Computed values

Formula	Symmetry	Case	Theory	Remark	Result
C	Fd3̄m	constant hydrostatic P = 4 GPa, tension ∥ [100], other σ_ij relaxed, σ and ε referenced to the state under P alone	r²SCAN	not checked against measurements; in r2SCAN an instability sets in before the peak	ideal tensile strength (first peak of the true stress) 222.7 GPa; engineering tensile strain at the peak stress 37.5 %
free pair of neutral krypton and tungsten atoms	-	putative electronic ground state	scalar-relativistic r²SCAN	-	highest occupied orbital energy (1.4 Å apart) -4.17 eV; highest occupied orbital energy (1.5 Å apart) -4.14 eV; highest occupied orbital energy (1.6 Å apart) -4.17 eV; highest occupied orbital energy (1.8 Å apart) -3.94 eV; highest occupied orbital energy (2 Å apart) -3.71 eV; highest occupied orbital energy (2.2 Å apart) -3.07 eV
β-ZrF4(100)	-	top Zr atom (originally bonded to 6 F) carrying 1 OiPr (the surface has 1 F fewer), 1.54 nm² cell	r²SCAN+rVV10	-	Bader charge of the Zr atom 2.80 e; total Bader charge of the ligands -0.46 e; outward displacement of the Zr atom 0.03 Å; length of the Zr atom's shortest bond to the surface 2.05 Å; number of the Zr atom's remaining bonds to the surface 5
low-density amorphous structure of InGaZnO₄ at 5.24 grams per cubic centimetre	-	In atom (bonded to 5 O at 2.08 to 2.20 Å), quenched structure 8, no defects	r²SCAN with semicore states	such values missed their lab check, which had only other elements; a learned potential made the glass	quadrupole coupling C_Q of ¹¹⁵In 175 MHz
a-InGaO (In:Ga = 1:5)	-	In atom (neighbours O at 2.13, 2.16, 2.20, 2.25 and 2.39 Å; nearest metal Ga at 3.00 Å; 2.0 Å from the defect) with the most spin in its sphere at an O vacancy (charge +1; the missing O was bonded to 1 In and 2 Ga; nearest metals In at 2.0 Å, Ga at 2.0 Å, Ga at 3.1 Å, Ga at 3.1 Å and Ga at 3.5 Å)	r²SCAN	not checked against measurements; a learned potential made the glass; this method's Ga and In couplings were 30 to 70% too small in two measured radicals; the isotropic part lacks core polarization; this form is never the stable one in HSE06	isotropic ¹¹⁵In hyperfine coupling 3046 MHz; principal ¹¹⁵In hyperfine value (smallest in size) 2987 MHz; principal ¹¹⁵In hyperfine value (middle in size) 2992 MHz; principal ¹¹⁵In hyperfine value (largest in size) 3161 MHz
gas-phase protolysis Co(acac)2 + HCl → Co(acac)Cl + Hacac	-	Hacac: acetylacetone (enol), acac: acetylacetonate	ωB97X-D3(BJ)	-	activation entropy at 298 K and 1 bar (from separated reactants, quartet path) -130.4 J/(mol K); zero-point contribution to the activation enthalpy (from separated reactants, quartet path) 0.0 kJ/mol
Cu	Fm3̄m	(7 5 1̄) face, unreconstructed (110) vicinal	GGA-PBEsol	not checked against measurements	surface energy 1.95 J/m2
amorphous In-Ga-Zn oxide (In:Ga:Zn = 2:2:1)	-	O atom (bonded to 3 In; 2.03 Å from the defect) at interstitial H (charge +1; as a hydroxyl; nearest metals Zn at 2.4 Å, Zn at 2.6 Å, In at 2.7 Å, In at 2.7 Å and In at 2.8 Å)	r²SCAN	such values missed their lab check; a learned potential made the glass	quadrupole coupling C_Q of ¹⁷O 3.14 MHz; field-gradient asymmetry η 0.57